Relaxed structures from a DFT study of RuCp2 adsorbed on GaN(10-10), with one F on each top Ga and one H on each top N

They can include metastable forms and reference structures, such as a clean host or a free molecule. Learned potentials proposed many of the starting structures, and made any amorphous part.

A slab (C10F12Ga48H22N48Ru), relaxed in r2SCAN+rVV10 with the first 60 atoms held:
141
Lattice="10.8451 0 0 -4.9375 9.0948 0 0 0 33" pbc="T T F"
F 1.775 0.061 5
F 4.566 1.577 5.001
F 7.358 3.093 5.001
F -0.695 4.609 5
F 2.098 6.124 5
F 4.889 7.641 5
H 8.356 1.256 5.646
H 0.303 2.772 5.646
H 3.095 4.287 5.646
H 5.887 5.803 5.646
H -2.166 7.319 5.646
H 0.626 8.835 5.646
Ga 1.409 0.735 6.594
N 8.537 0.923 6.599
Ga 4.201 2.25 6.594
N 0.484 2.439 6.599
Ga 6.993 3.766 6.594
N 3.276 3.954 6.599
Ga -1.06 5.282 6.594
N 6.068 5.47 6.599
Ga 1.732 6.798 6.594
N -1.985 6.986 6.599
Ga 4.524 8.314 6.594
N 0.807 8.502 6.599
Ga 6.811 0.772 7.478
N 3.098 0.953 7.52
Ga -1.242 2.288 7.478
N 5.89 2.469 7.52
Ga 1.55 3.803 7.478
N -2.163 3.984 7.52
Ga 4.343 5.319 7.478
N 0.629 5.5 7.52
Ga -3.711 6.835 7.478
N 3.421 7.016 7.52
Ga -0.918 8.351 7.478
N -4.632 8.532 7.52
Ga 0 0 9.345
N 7.122 0.199 9.311
Ga 2.792 1.516 9.345
N -0.931 1.714 9.311
Ga 5.585 3.031 9.345
N 1.862 3.23 9.311
Ga -2.469 4.547 9.345
N 4.654 4.746 9.312
Ga 0.324 6.063 9.345
N -3.399 6.262 9.311
Ga 3.116 7.579 9.345
N -0.607 7.777 9.311
Ga 5.423 0 10.237
Ga 8.214 1.516 10.238
Ga 0.162 3.032 10.237
Ga 2.954 4.548 10.237
Ga 5.746 6.063 10.238
Ga -2.307 7.579 10.237
N 1.7 0.198 10.264
N 4.492 1.714 10.264
N 7.284 3.23 10.265
N -0.769 4.745 10.264
N 2.023 6.261 10.264
N 4.816 7.777 10.264
Ga 1.396 0.758 12.097
N 8.519 0.955 12.069
Ga 4.186 2.273 12.094
N 0.467 2.471 12.069
Ga 6.98 3.789 12.095
N 3.256 3.986 12.068
Ga -1.071 5.307 12.094
N 6.05 5.503 12.07
Ga 1.719 6.822 12.097
N -2.001 7.02 12.068
Ga 4.511 8.338 12.097
N 0.789 8.533 12.069
Ga 6.818 0.756 12.987
N 3.095 0.956 13.025
Ga -1.232 2.273 12.986
N 5.886 2.468 13.014
Ga 1.557 3.79 12.99
N -2.16 3.987 13.013
Ga 4.346 5.308 12.984
N 0.628 5.504 13.025
Ga -3.703 6.826 12.983
N 3.418 7.021 13.023
Ga -0.911 8.338 12.99
N -4.635 8.537 13.023
N 7.128 0.19 14.813
N 9.918 1.704 14.813
Ga 5.569 3.051 14.84
N 1.86 3.226 14.817
Ga -2.477 4.571 14.84
N 4.645 4.743 14.805
N -3.392 6.267 14.805
N -0.602 7.777 14.817
Ga 10.837 0.007 14.861
Ga 2.784 1.531 14.857
Ga 0.315 6.079 14.857
Ga 3.114 7.589 14.861
N 1.719 0.166 15.737
Ga 8.215 1.515 15.711
N 4.512 1.683 15.731
Ga 0.168 3.007 15.738
N 7.296 3.209 15.685
Ga 2.964 4.526 15.739
N -0.754 4.712 15.73
Ga 5.763 6.032 15.729
N 2.04 6.228 15.737
Ga -2.295 7.559 15.738
N 4.839 7.734 15.735
Ga 0.502 9.076 15.739
H 7.12 3.532 16.642
H 1.534 0.489 16.692
H 4.337 2.021 16.683
H -0.941 5.043 16.683
H 1.868 6.559 16.692
H 4.692 8.006 16.719
F 0.52 2.337 17.342
F 3.312 3.854 17.341
F 6.186 5.248 17.259
F -1.92 6.898 17.339
F 0.87 8.415 17.343
F 8.465 1.048 17.39
H 10.405 0.319 18.593
H 3.109 8.105 18.614
C 4.056 7.698 18.942
C 5.316 8.397 18.93
C 4.279 6.406 19.517
C 6.302 7.528 19.498
H -3.494 7.749 19.62
H 3.537 5.634 19.655
C 5.659 6.309 19.864
H 6.141 5.447 20.299
Ru 4.757 7.954 20.977
H 7.301 0.294 21.826
H 9.62 1.666 21.765
C 9.482 0.673 22.162
C 3.316 9.04 22.194
C 5.56 8.945 22.739
C 3.571 7.768 22.792
H 0.691 0.117 22.862
H 2.844 6.99 22.962
C 4.958 7.709 23.13
H 5.462 6.879 23.601

A slab (C10F12Ga48H22N48Ru), relaxed in r2SCAN+rVV10 with the first 60 atoms held:
141
Lattice="10.8451 0 0 -4.9375 9.0948 0 0 0 33" pbc="T T F"
F 1.775 0.061 5
F 4.566 1.577 5.001
F 7.358 3.093 5.001
F -0.695 4.609 5
F 2.098 6.124 5
F 4.889 7.641 5
H 8.356 1.256 5.646
H 0.303 2.772 5.646
H 3.095 4.287 5.646
H 5.887 5.803 5.646
H -2.166 7.319 5.646
H 0.626 8.835 5.646
Ga 1.409 0.735 6.594
N 8.537 0.923 6.599
Ga 4.201 2.25 6.594
N 0.484 2.439 6.599
Ga 6.993 3.766 6.594
N 3.276 3.954 6.599
Ga -1.06 5.282 6.594
N 6.068 5.47 6.599
Ga 1.732 6.798 6.594
N -1.985 6.986 6.599
Ga 4.524 8.314 6.594
N 0.807 8.502 6.599
Ga 6.811 0.772 7.478
N 3.098 0.953 7.52
Ga -1.242 2.288 7.478
N 5.89 2.469 7.52
Ga 1.55 3.803 7.478
N -2.163 3.984 7.52
Ga 4.343 5.319 7.478
N 0.629 5.5 7.52
Ga -3.711 6.835 7.478
N 3.421 7.016 7.52
Ga -0.918 8.351 7.478
N -4.632 8.532 7.52
Ga 0 0 9.345
N 7.122 0.199 9.311
Ga 2.792 1.516 9.345
N -0.931 1.714 9.311
Ga 5.585 3.031 9.345
N 1.862 3.23 9.311
Ga -2.469 4.547 9.345
N 4.654 4.746 9.312
Ga 0.324 6.063 9.345
N -3.399 6.262 9.311
Ga 3.116 7.579 9.345
N -0.607 7.777 9.311
Ga 5.423 0 10.237
Ga 8.214 1.516 10.238
Ga 0.162 3.032 10.237
Ga 2.954 4.548 10.237
Ga 5.746 6.063 10.238
Ga -2.307 7.579 10.237
N 1.7 0.198 10.264
N 4.492 1.714 10.264
N 7.284 3.23 10.265
N -0.769 4.745 10.264
N 2.023 6.261 10.264
N 4.816 7.777 10.264
Ga 1.395 0.758 12.097
N 8.519 0.955 12.069
Ga 4.186 2.273 12.094
N 0.467 2.471 12.069
Ga 6.98 3.789 12.095
N 3.256 3.986 12.069
Ga -1.071 5.307 12.094
N 6.05 5.503 12.07
Ga 1.719 6.821 12.098
N -2.001 7.02 12.068
Ga 4.511 8.337 12.097
N 0.789 8.533 12.07
Ga 6.819 0.755 12.988
N 3.095 0.955 13.024
Ga -1.232 2.273 12.986
N 5.886 2.468 13.014
Ga 1.556 3.79 12.989
N -2.16 3.987 13.013
Ga 4.346 5.307 12.984
N 0.628 5.504 13.025
Ga -3.703 6.825 12.983
N 3.418 7.021 13.024
Ga -0.911 8.337 12.989
N -4.635 8.536 13.023
N 7.129 0.188 14.815
N 9.918 1.704 14.812
Ga 5.569 3.051 14.84
N 1.858 3.226 14.816
Ga -2.477 4.57 14.84
N 4.645 4.743 14.806
N -3.392 6.267 14.804
N -0.603 7.775 14.817
Ga 10.837 0.007 14.861
Ga 2.782 1.531 14.855
Ga 0.316 6.078 14.858
Ga 3.115 7.587 14.863
N 1.719 0.167 15.736
Ga 8.216 1.515 15.712
N 4.511 1.683 15.727
Ga 0.168 3.006 15.739
N 7.295 3.209 15.686
Ga 2.964 4.524 15.74
N -0.754 4.711 15.732
Ga 5.764 6.032 15.729
N 2.04 6.227 15.74
Ga -2.295 7.559 15.738
N 4.84 7.735 15.737
Ga 0.5 9.076 15.736
H 7.12 3.532 16.643
H 1.536 0.493 16.691
H 4.335 2.02 16.68
H -0.943 5.042 16.684
H 1.874 6.556 16.696
H 4.685 8.004 16.721
F 0.518 2.331 17.341
F 3.309 3.831 17.334
F 6.192 5.256 17.262
F -1.935 6.901 17.343
F 0.85 8.42 17.346
F 8.477 1.052 17.39
H 2.943 8.11 18.524
H 10.303 0.182 18.711
C 3.841 7.635 18.893
C 5.135 8.261 18.999
C 3.953 6.311 19.427
H 3.163 5.577 19.487
C 6.029 7.316 19.596
H -3.767 7.473 19.796
C 5.297 6.121 19.864
H 5.699 5.218 20.294
Ru 4.407 7.768 20.982
H 7.027 0.293 21.702
H 9.46 1.431 21.927
C 2.967 8.929 22.131
C 9.193 0.437 22.25
H 2.236 6.898 22.729
C 3.045 7.609 22.672
C 5.132 8.585 22.864
C 4.383 7.396 23.125
H -4.671 8.741 23.094
H 4.761 6.497 23.588

A slab (C10F12Ga48H22N48Ru), relaxed in r2SCAN+rVV10 with the first 60 atoms held:
141
Lattice="10.8451 0 0 -4.9375 9.0948 0 0 0 33" pbc="T T F"
F 1.775 0.061 5
F 4.566 1.577 5.001
F 7.358 3.093 5.001
F -0.695 4.609 5
F 2.098 6.124 5
F 4.889 7.641 5
H 8.356 1.256 5.646
H 0.303 2.772 5.646
H 3.095 4.287 5.646
H 5.887 5.803 5.646
H -2.166 7.319 5.646
H 0.626 8.835 5.646
Ga 1.409 0.735 6.594
N 8.537 0.923 6.599
Ga 4.201 2.25 6.594
N 0.484 2.439 6.599
Ga 6.993 3.766 6.594
N 3.276 3.954 6.599
Ga -1.06 5.282 6.594
N 6.068 5.47 6.599
Ga 1.732 6.798 6.594
N -1.985 6.986 6.599
Ga 4.524 8.314 6.594
N 0.807 8.502 6.599
Ga 6.811 0.772 7.478
N 3.098 0.953 7.52
Ga -1.242 2.288 7.478
N 5.89 2.469 7.52
Ga 1.55 3.803 7.478
N -2.163 3.984 7.52
Ga 4.343 5.319 7.478
N 0.629 5.5 7.52
Ga -3.711 6.835 7.478
N 3.421 7.016 7.52
Ga -0.918 8.351 7.478
N -4.632 8.532 7.52
Ga 0 0 9.345
N 7.122 0.199 9.311
Ga 2.792 1.516 9.345
N -0.931 1.714 9.311
Ga 5.585 3.031 9.345
N 1.862 3.23 9.311
Ga -2.469 4.547 9.345
N 4.654 4.746 9.312
Ga 0.324 6.063 9.345
N -3.399 6.262 9.311
Ga 3.116 7.579 9.345
N -0.607 7.777 9.311
Ga 5.423 0 10.237
Ga 8.214 1.516 10.238
Ga 0.162 3.032 10.237
Ga 2.954 4.548 10.237
Ga 5.746 6.063 10.238
Ga -2.307 7.579 10.237
N 1.7 0.198 10.264
N 4.492 1.714 10.264
N 7.284 3.23 10.265
N -0.769 4.745 10.264
N 2.023 6.261 10.264
N 4.816 7.777 10.264
Ga 1.396 0.759 12.097
N 8.518 0.954 12.069
Ga 4.188 2.274 12.098
N 0.467 2.471 12.069
Ga 6.978 3.789 12.095
N 3.259 3.987 12.069
Ga -1.073 5.305 12.094
N 6.048 5.502 12.069
Ga 1.722 6.823 12.094
N -2.002 7.019 12.069
Ga 4.512 8.338 12.097
N 0.791 8.536 12.068
Ga 6.819 0.759 12.989
N 3.095 0.958 13.025
Ga 9.61 2.271 12.985
N 5.887 2.472 13.026
Ga 1.56 3.788 12.987
N 8.678 3.984 13.014
Ga 4.35 5.305 12.989
N 0.632 5.502 13.013
Ga 7.139 6.824 12.983
N 3.421 7.02 13.023
Ga -0.911 8.341 12.984
N -4.634 8.537 13.024
N 7.128 0.199 14.815
N -0.925 1.706 14.811
N 1.867 3.219 14.816
Ga 8.362 4.567 14.84
N 4.654 4.74 14.816
Ga 0.315 6.087 14.839
N 7.438 6.259 14.804
N -0.601 7.782 14.806
Ga -0.001 0.011 14.862
Ga 2.786 1.52 14.863
Ga 5.576 3.045 14.86
Ga 3.108 7.596 14.854
N 1.722 0.155 15.74
Ga 8.233 1.496 15.739
N 4.512 1.68 15.742
Ga 0.162 3.029 15.711
N 7.305 3.199 15.732
Ga 2.961 4.527 15.734
N -0.756 4.724 15.685
Ga 5.756 6.042 15.737
N 2.038 6.23 15.725
Ga -2.29 7.547 15.73
N 4.831 7.745 15.735
Ga 0.499 9.072 15.739
H -0.932 5.047 16.643
H 1.583 0.434 16.723
H 4.325 1.995 16.7
H 7.13 3.536 16.685
H 1.852 6.562 16.677
H 4.656 8.075 16.69
F 8.603 0.832 17.34
F 3.319 3.884 17.347
F 6.113 5.384 17.343
F -1.872 6.761 17.26
F 0.896 8.394 17.328
F 0.4 2.549 17.388
H 2.459 2.014 18.524
H 0.199 0.565 18.761
C 2.4 0.998 18.889
C 1.192 0.224 19.021
C 3.482 0.202 19.385
H 4.522 0.489 19.421
C -3.396 8.057 19.599
H 6.77 7.245 19.811
C -1.988 8.049 19.825
H -1.419 7.227 20.231
Ru 2.049 0.566 20.984
H 1.987 3.381 21.751
H -0.301 1.975 21.987
C 1.892 2.389 22.165
C 0.68 1.644 22.289
C 2.958 1.587 22.677
H 3.998 1.87 22.724
C 0.996 0.381 22.879
C 2.404 0.346 23.119
H -4.643 8.689 23.106
H -1.985 8.623 23.561

A slab (C10F12Ga48H22N48Ru), relaxed in r2SCAN+rVV10 with the first 60 atoms held:
141
Lattice="10.8451 0 0 -4.9375 9.0948 0 0 0 33" pbc="T T F"
F 1.775 0.061 5
F 4.566 1.577 5.001
F 7.358 3.093 5.001
F -0.695 4.609 5
F 2.098 6.124 5
F 4.889 7.641 5
H 8.356 1.256 5.646
H 0.303 2.772 5.646
H 3.095 4.287 5.646
H 5.887 5.803 5.646
H -2.166 7.319 5.646
H 0.626 8.835 5.646
Ga 1.409 0.735 6.594
N 8.537 0.923 6.599
Ga 4.201 2.25 6.594
N 0.484 2.439 6.599
Ga 6.993 3.766 6.594
N 3.276 3.954 6.599
Ga -1.06 5.282 6.594
N 6.068 5.47 6.599
Ga 1.732 6.798 6.594
N -1.985 6.986 6.599
Ga 4.524 8.314 6.594
N 0.807 8.502 6.599
Ga 6.811 0.772 7.478
N 3.098 0.953 7.52
Ga -1.242 2.288 7.478
N 5.89 2.469 7.52
Ga 1.55 3.803 7.478
N -2.163 3.984 7.52
Ga 4.343 5.319 7.478
N 0.629 5.5 7.52
Ga -3.711 6.835 7.478
N 3.421 7.016 7.52
Ga -0.918 8.351 7.478
N -4.632 8.532 7.52
Ga 0 0 9.345
N 7.122 0.199 9.311
Ga 2.792 1.516 9.345
N -0.931 1.714 9.311
Ga 5.585 3.031 9.345
N 1.862 3.23 9.311
Ga -2.469 4.547 9.345
N 4.654 4.746 9.312
Ga 0.324 6.063 9.345
N -3.399 6.262 9.311
Ga 3.116 7.579 9.345
N -0.607 7.777 9.311
Ga 5.423 0 10.237
Ga 8.214 1.516 10.238
Ga 0.162 3.032 10.237
Ga 2.954 4.548 10.237
Ga 5.746 6.063 10.238
Ga -2.307 7.579 10.237
N 1.7 0.198 10.264
N 4.492 1.714 10.264
N 7.284 3.23 10.265
N -0.769 4.745 10.264
N 2.023 6.261 10.264
N 4.816 7.777 10.264
Ga 1.396 0.758 12.095
N 8.52 0.956 12.069
Ga 4.187 2.274 12.094
N 0.466 2.472 12.069
Ga 6.982 3.791 12.097
N 3.257 3.987 12.069
Ga -1.073 5.305 12.098
N 6.052 5.503 12.069
Ga 1.718 6.821 12.096
N -2.002 7.018 12.068
Ga 4.512 8.338 12.094
N 0.789 8.534 12.068
Ga 6.818 0.759 12.983
N 3.097 0.956 13.02
Ga -1.234 2.276 12.988
N 5.888 2.471 13.017
Ga 1.556 3.791 12.988
N -2.164 3.989 13.028
Ga 4.35 5.306 12.983
N 0.626 5.504 13.027
Ga -3.702 6.821 12.987
N 3.42 7.019 13.016
Ga -0.911 8.336 12.987
N -4.633 8.534 13.02
Ga -0.009 0.018 14.85
N 7.123 0.194 14.806
Ga 2.782 1.534 14.85
N -0.93 1.714 14.813
Ga 5.575 3.045 14.847
N 1.862 3.23 14.812
N 4.658 4.743 14.807
N -3.394 6.256 14.812
Ga 3.11 7.595 14.846
N -0.605 7.77 14.812
Ga -2.474 4.559 14.864
Ga 0.317 6.075 14.863
N 1.717 0.167 15.722
Ga 8.224 1.489 15.734
N 4.509 1.681 15.723
Ga 0.176 3.006 15.745
N 7.296 3.192 15.731
Ga 2.972 4.525 15.734
N -0.749 4.712 15.75
Ga 5.758 6.044 15.727
N 2.049 6.232 15.731
Ga -2.297 7.561 15.733
N 4.835 7.745 15.723
Ga 0.495 9.075 15.726
H 1.535 0.503 16.674
H 4.331 2.017 16.675
H 7.107 3.515 16.687
H -0.918 5.024 16.715
H 1.881 6.566 16.686
H 4.65 8.078 16.675
F 8.61 0.781 17.312
F 0.567 2.288 17.318
F 3.354 3.818 17.313
F 6.11 5.393 17.334
F 0.851 8.426 17.333
F -1.957 6.934 17.351
H 8.792 3.396 17.959
H 1.089 5.098 17.972
C 8.705 3.522 19.027
C 1.017 5.252 19.037
H -0.063 7.204 19.228
H 7.621 5.468 19.251
C 8.093 4.617 19.714
C 0.405 6.359 19.705
H 9.717 1.673 19.766
H 2.042 3.424 19.809
C 9.21 2.598 19.991
C 1.523 4.346 20.017
Ru -0.638 4.52 20.225
C 8.222 4.364 21.114
C 0.535 6.132 21.109
C 8.911 3.123 21.284
C 1.222 4.892 21.301
H 7.861 5.002 21.905
H 0.176 6.785 21.889
H 9.158 2.66 22.227
H 1.472 4.449 22.252

A slab (C10F12Ga48H22N48Ru), relaxed in r2SCAN+rVV10 with the first 60 atoms held:
141
Lattice="10.8451 0 0 -4.9375 9.0948 0 0 0 33" pbc="T T F"
F 1.775 0.061 5
F 4.566 1.577 5.001
F 7.358 3.093 5.001
F -0.695 4.609 5
F 2.098 6.124 5
F 4.889 7.641 5
H 8.356 1.256 5.646
H 0.303 2.772 5.646
H 3.095 4.287 5.646
H 5.887 5.803 5.646
H -2.166 7.319 5.646
H 0.626 8.835 5.646
Ga 1.409 0.735 6.594
N 8.537 0.923 6.599
Ga 4.201 2.25 6.594
N 0.484 2.439 6.599
Ga 6.993 3.766 6.594
N 3.276 3.954 6.599
Ga -1.06 5.282 6.594
N 6.068 5.47 6.599
Ga 1.732 6.798 6.594
N -1.985 6.986 6.599
Ga 4.524 8.314 6.594
N 0.807 8.502 6.599
Ga 6.811 0.772 7.478
N 3.098 0.953 7.52
Ga -1.242 2.288 7.478
N 5.89 2.469 7.52
Ga 1.55 3.803 7.478
N -2.163 3.984 7.52
Ga 4.343 5.319 7.478
N 0.629 5.5 7.52
Ga -3.711 6.835 7.478
N 3.421 7.016 7.52
Ga -0.918 8.351 7.478
N -4.632 8.532 7.52
Ga 0 0 9.345
N 7.122 0.199 9.311
Ga 2.792 1.516 9.345
N -0.931 1.714 9.311
Ga 5.585 3.031 9.345
N 1.862 3.23 9.311
Ga -2.469 4.547 9.345
N 4.654 4.746 9.312
Ga 0.324 6.063 9.345
N -3.399 6.262 9.311
Ga 3.116 7.579 9.345
N -0.607 7.777 9.311
Ga 5.423 0 10.237
Ga 8.214 1.516 10.238
Ga 0.162 3.032 10.237
Ga 2.954 4.548 10.237
Ga 5.746 6.063 10.238
Ga -2.307 7.579 10.237
N 1.7 0.198 10.264
N 4.492 1.714 10.264
N 7.284 3.23 10.265
N -0.769 4.745 10.264
N 2.023 6.261 10.264
N 4.816 7.777 10.264
Ga 1.395 0.758 12.094
N 8.518 0.956 12.069
Ga 4.189 2.276 12.096
N 0.464 2.471 12.068
Ga 6.979 3.791 12.099
N 3.259 3.988 12.068
Ga -1.075 5.305 12.096
N 6.05 5.503 12.07
Ga 1.719 6.822 12.094
N -2.004 7.018 12.068
Ga 4.511 8.337 12.095
N 0.79 8.535 12.069
Ga 6.818 0.761 12.987
N 3.096 0.956 13.017
Ga 9.608 2.276 12.986
N 5.888 2.474 13.028
Ga 1.557 3.791 12.983
N -2.167 3.989 13.028
Ga 4.35 5.305 12.988
N 0.627 5.503 13.017
Ga -3.703 6.821 12.988
N 3.42 7.019 13.019
Ga -0.912 8.338 12.983
N -4.633 8.534 13.019
Ga 10.834 0.018 14.848
N 7.123 0.199 14.81
Ga 2.781 1.531 14.847
N 9.913 1.714 14.81
N 1.864 3.228 14.807
N 4.657 4.741 14.814
Ga 0.316 6.08 14.847
N 7.447 6.255 14.814
Ga 3.105 7.598 14.849
N -0.608 7.773 14.806
Ga 5.577 3.044 14.864
Ga -2.476 4.56 14.864
N 1.713 0.169 15.722
Ga 8.227 1.493 15.74
N 4.503 1.675 15.731
Ga 0.176 3.009 15.731
N 7.302 3.196 15.748
Ga 2.962 4.531 15.728
N -0.743 4.715 15.731
Ga 5.754 6.047 15.733
N 2.04 6.233 15.722
Ga -2.299 7.564 15.728
N 4.83 7.749 15.722
Ga 0.495 9.069 15.731
H 1.537 0.5 16.676
H 4.317 1.985 16.691
H 7.136 3.502 16.715
H -0.901 5.04 16.691
H 1.858 6.562 16.676
H 4.651 8.08 16.676
F 8.607 0.797 17.325
F 0.542 2.31 17.317
F 3.293 3.892 17.342
F -1.943 6.94 17.342
F 0.885 8.378 17.315
F 6.09 5.428 17.354
H 5.464 2.867 18.084
H -2.272 4.571 18.096
C 5.567 2.62 19.129
C -2.127 4.344 19.141
H 6.637 0.649 19.154
H -1.046 2.379 19.162
C 6.189 1.465 19.699
C -1.494 3.193 19.709
H 4.582 4.394 20.062
H -3.092 6.126 20.079
C 5.098 3.456 20.187
C -2.582 5.184 20.201
Ru 7.262 3.254 20.317
C 6.101 1.591 21.119
C -1.561 3.328 21.129
C 5.431 2.819 21.42
C -2.232 4.553 21.433
H 6.474 0.881 21.84
H -1.169 2.625 21.848
H 5.211 3.195 22.407
H -2.435 4.936 22.421
